Calculated properties

formula & symmetry & functional & result \\
\hline
CaSc3In4 & R-3m & r2SCAN meta-GGA & V/N 23.6 A^3/atom \\
Sr2InBi2 & Cmc21 & HSE06 hybrid DFT & calculated E_gap with SO coupling 0.00 eV \\
tetragonal SrZrNbIr2 & I-4m2, no. 119 & r2SCAN meta-GGA & unscreened Drude plasma frequency ħω_p 3.04 eV; lowest plasmon energy ħω_pl 13.24 eV; solar absorptance of an opaque sample 51 %; visible light transmittance of a 10 nm film 34 %; spectral extent of optical hyperbolicity 0.00 eV; avg. Im ε_inter for λ from 800 to 2500 nm 28 \\
triclinic Mg2SnVO6 & P1, no. 1 & r2SCAN+U & effective density of states at the valence band edge at 300 K 7.5e+20 cm^-3; energy offset ΔE to the next same-spin valence band 1.43 eV; depth of the opposite-spin valence-band top below the VBM 1.47 eV \\
monoclinic KSb2 & C2/m, no. 12 & r2SCAN+rVV10 & electron mass parallel to the b-axis 0.083 m0; effective electron mass at 2° to the a* axis 0.29 m0; electron m* at 2° relative to the c axis 1.2 m0 \\
orthorhombic LaMgPd & Pnma, no. 62 & r2SCAN meta-GGA & resistivity–mean free path product along the worst axis 29.8 ×10⁻¹⁶ Ω m² \\
cubic Ca2ZnGa & Fm-3m, no. 225 & r2SCAN meta-GGA & 11 component of the elastic stiffness tensor in Voigt notation 58.3 GPa; 12 component of the elastic stiffness tensor in Voigt notation 31.4 GPa; 44 component of the elastic stiffness tensor in Voigt notation 42.4 GPa \\
trigonal BaOs2O6 & P-31m, no. 162 & r2SCAN meta-GGA & electron occupation of the 5p subshell per barium atom 5.9; centre of gravity of the occupied Ba 5p states with respect to the top of the valence band -11.99 eV; electron occupation of the 5d subshell per osmium atom 5.3; centre of gravity of the occupied Os 5d states with respect to the top of the valence band -4.45 eV; electron occupation of the 2p subshell per oxygen atom 4.9; centre of gravity of the occupied O 2p states with respect to the top of the valence band -4.45 eV \\